Task: estimate the scalar-relativistic r2SCAN result for the isolated neutral Hf–Tl diatomic system (lab energies for Hf on stationary Tl, classical scattering off the repulsive wall of the lowest electronic state found) (remark: not checked against measurements).
Answer: S_n(E = 187 eV) 542 eV Å², S_n(E = 562 eV) 1060 eV Å², S_n(E = 1873 eV) 2090 eV Å² and S_n(E = 5620 eV) 3670 eV Å²